First-principles data

When the reaction Ru(EtCp)2 → C14H17Ru* + H* (by C-H scission, on the surface's metal atoms; Ru(EtCp)2 = bis(ethylcyclopentadienyl)ruthenium) at a full inhibitor layer of CF3C2H4SH (bound by CF3C2H4SH → C3H4SF3* + ½ H2; 5.6 per nm²) on pristine TiN(100) (1.78 nm² cell, gas at 10 Pa) is calculated with transition-state theory on rev-vdW-DF2//r2SCAN+rVV10 (remark: not checked against measurements; from a constrained structure, not a true saddle; the final products' energy is unknown; with estimated vibrations), the log10 of the net rate per site in s⁻¹, ignoring competing reactions (150 °C) is -75.5, the log10 of the net rate per site in s⁻¹, ignoring competing reactions (250 °C) is -61.3 and the log10 of the net rate per site in s⁻¹, ignoring competing reactions (350 °C) is -51.6.
We ran transition-state theory on HSE06-D3(BJ)//r2SCAN+rVV10 on the reaction O-[C3H9Si]* + Si(NCO)4 → O-Si(NCO)3* + [C3H9Si]NCO at a full inhibitor layer of (dimethylamino)trimethylsilane (bound by SiMe3(NMe2) + H* → SiC3H9* + C2H7N; 2.8 per nm²), less one molecule per cell, on amorphous SiO2 with 4.1 OH per nm² (1.45 nm² cell, gas at 10 Pa) (remark: not checked against measurements; one patch of a glass that a learned potential made; the slab has a lower form; with estimated vibrations) and found that its log10 of the net rate per site in s⁻¹, ignoring competing reactions (150 °C) is -22.9, its log10 of the net rate per site in s⁻¹, ignoring competing reactions (250 °C) is -19.0 and its log10 of the net rate per site in s⁻¹, ignoring competing reactions (350 °C) is -16.4.
When the reaction [C6H6N]* + GaCl3 → Cl* + [C6H6N]GaCl2 at a full inhibitor layer of aniline (bound by aniline + OH* → C6H6N* + H2O; 4.2 per nm²) on a-HfO2 (6.7 OH/nm²) (1.19 nm² cell, gas at 10 Pa) is calculated with transition-state theory on rev-vdW-DF2//r2SCAN+rVV10 (remark: not checked against measurements; from a constrained structure, not a true saddle; in the adsorbed product the ligand only bridges to the surface; one patch of a glass that a learned potential made; the top may be a constrained point on the way into the layer; with estimated vibrations), the log10 of the net rate per site in s⁻¹, ignoring competing reactions (150 °C) is -2.3, the log10 of the net rate per site in s⁻¹, ignoring competing reactions (250 °C) is -2.0 and the log10 of the net rate per site in s⁻¹, ignoring competing reactions (350 °C) is -1.9.
When the reaction Si-H* + Ge2H6 → Si-GeH2(GeH3)* + H2 on Si(110), with one H on each top Si atom (1.25 nm² cell, gas at 10 Pa) is calculated with transition-state theory on ωB97M-V//r2SCAN+rVV10 (remark: r2SCAN+rVV10 missed its lab check on sticking probabilities; a lower path may exist; with estimated vibrations), the log10 of the net rate per site in s⁻¹, ignoring competing reactions (150 °C) is -30.3, the log10 of the net rate per site in s⁻¹, ignoring competing reactions (250 °C) is -24.3, the log10 of the net rate per site in s⁻¹, ignoring competing reactions (350 °C) is -20.1 and the log10 of the net rate per site in s⁻¹, ignoring competing reactions (450 °C) is -17.1.
When the reaction C8H18O3P* + H2O → OctPO3H2 + OH* at a full inhibitor layer of octylphosphonic acid (bound by OctPO3H2 → PC8H18O3* + ½ H2; 5.4 per nm²) on bare Cu(111) (1.48 nm² cell, gas at 10 Pa) is calculated with transition-state theory on rev-vdW-DF2//r2SCAN+rVV10 (remark: r2SCAN+rVV10 missed its lab check on layers' densities and losses; a higher saddle may lie on the way; an unconfirmed saddle; includes a rearrangement of the surface; other bonds change too; with estimated vibrations), the log10 of the net rate per site in s⁻¹, ignoring competing reactions (150 °C) is -6.3, the log10 of the net rate per site in s⁻¹, ignoring competing reactions (250 °C) is -4.9, the log10 of the net rate per site in s⁻¹, ignoring competing reactions (350 °C) is -4.1 and the log10 of the net rate per site in s⁻¹, ignoring competing reactions (450 °C) is -3.5.
We ran transition-state theory on rev-vdW-DF2//r2SCAN+rVV10 on the reaction [C3H4F3S]* + HfCl4 → Cl* + [C3H4F3S]HfCl3 at a full inhibitor layer of CF3C2H4SH (bound by CF3C2H4SH → C3H4SF3* + ½ H2; 6.1 per nm²) on bare W(110) (1.48 nm² cell, gas at 10 Pa) (remark: not checked against measurements; a structure isn't fully relaxed; from a constrained structure, not a true saddle; the final products' energy is unknown; with estimated vibrations) and found that its log10 of the net rate per site in s⁻¹, ignoring competing reactions (150 °C) is -57.7, its log10 of the net rate per site in s⁻¹, ignoring competing reactions (250 °C) is -47.0 and its log10 of the net rate per site in s⁻¹, ignoring competing reactions (350 °C) is -39.6.
We ran transition-state theory on optB88-vdW//r2SCAN+rVV10 on the reaction SiH(NMe2)3 → Si(NMe2)3* + H* (SiH(NMe2)3 = tris(dimethylamino)silane) at a full inhibitor layer of butanethiol (bound by BuSH → C4H9S* + ½ H2; 5.7 per nm²), less one molecule per cell, on bare Ru(0001) (1.57 nm² cell, gas at 10 Pa) (remark: not checked against measurements; a higher saddle may lie on the way; assumes that the H is carried off; with estimated vibrations) and found that its log10 of the net rate per site in s⁻¹, ignoring competing reactions (150 °C) is -31.5, its log10 of the net rate per site in s⁻¹, ignoring competing reactions (250 °C) is -26.3 and its log10 of the net rate per site in s⁻¹, ignoring competing reactions (350 °C) is -22.7.
We ran transition-state theory on HSE06-D3(BJ)//r2SCAN+rVV10 on the reaction O-H* + Ru(tmm)(CO)3 → O-Ru(CO)3(tmm·H)* (Ru(tmm)(CO)3 = tricarbonyl(trimethylenemethane)ruthenium) at a full inhibitor layer of aniline (bound by aniline + OH* → C6H6N* + H2O; 2.7 per nm²), less one molecule per cell, on a-MoO3 with 4.1 OH/nm² (Mo native oxide model) (1.46 nm² cell, gas at 10 Pa) (remark: not checked against measurements; a structure isn't fully relaxed; from a constrained structure, not a true saddle; one patch of a glass that a learned potential made; the product can fall back, so it assumes a further step that takes 1 s; with estimated vibrations) and found that its log10 of the net rate per site in s⁻¹, ignoring competing reactions (150 °C) is -9.1, its log10 of the net rate per site in s⁻¹, ignoring competing reactions (250 °C) is -9.9 and its log10 of the net rate per site in s⁻¹, ignoring competing reactions (350 °C) is -10.5.